[MACE-MPA-0+D3(BJ) (machine-learned potential)] Al₄S₄BrClI₂ in P1: compression modulus = 12 GPa
[PBEsol] CoBi in P6₃/mmc: elastic modulus C13 = 91.81 GPa, elastic modulus C33 = 199.6 GPa, elastic modulus C44 = 82.07 GPa, ν_VRH = 0.291, longitudinal wave velocity of the polycrystalline aggregate = 4.072 km/s, polycrystalline transverse sound velocity = 2.212 km/s
[r2SCAN] Cs₂PbSb₂ in Ibam: V/N = 49.6 Å³ per atom
[PBEsol] Mg₂HgBe₂S₅ in I4̄m2, at a pressure of 1.5 GPa: calculated band-gap energy = 2.10 eV
[PBEsol] Y₄In₃GaSe₂ in Pm: V/N = 24.0 Å³ per atom
[LDA] Li2GeMoN4 in I-4 (remark: doubtful): hole eff. mass (directional harmonic avg.) = 2.009 mₑ
[LAK] AlInTe₂ in P4/mmm: electronic density of states near the Fermi level (within about 0.4 eV) = 0.387 states/eV per atom, enthalpy of mixing ΔH_mix from the Fm3̄m end members InTe and AlTe = 57.53 meV per atom
[PBEsol on HSE06 bands with spin–orbit coupling] YSeH in P63/mmc: μn (directional avg., T = 300 K) = 125.8 cm²/Vs, μn (⊥ c, T = 300 K) = 135.2 cm²/Vs, c-axis electron mobility μn (300 K) = 107.0 cm²/Vs, hole mobility at 300 K averaged over x, y and z = 216.7 cm²/Vs, in-plane (ab) hole mobility at 300 K = 291.6 cm²/Vs, mobility of holes in the c direction at 300 K = 67.09 cm²/Vs
[HISS] NbZr₂Zn₃ in P4/mmm: calculated band-gap energy = 0.00 eV
[r2SCAN] GaScN₂ in C2/m: mean Ga-site bond distance (CN = 6) = 2.173 Å
[B1WC] HfO₂ in P4₂/nmc, -3% biaxial strain parallel to (110): calculated band-gap energy = 5.89 eV [experiment: unstrained HfO2 (monoclinic, P21/c): band gap = 5.8 eV]
[rSCAN] ScPt₅Si in P4/mmm: electronic density of states near the Fermi level (within about 0.2 eV) = 0.298 states/eV per atom
[PET-MAD-S 1.6+D3(BJ) (machine-learned potential)] CsCN in Pmmn (remark: without LO-TO splitting): highest Γ-point phonon frequency = 2092 cm-1
[r²SCAN+rVV10] SrAu₂Al₃ in P6/mmm: electronic density of states near the Fermi level (within about 0.2 eV) = 0.318 states/eV per atom
[PBEsol] CoNi₂Fe₃ in C2/m: total magnetic moment per atom = 1.69 Bohr magnetons per atom
[HISS+SOC] Au5AgSi in P4/mmm (remark: doubtful): electronic density of states near the Fermi level (within about 0.2 eV) = 0.313 states/eV per atom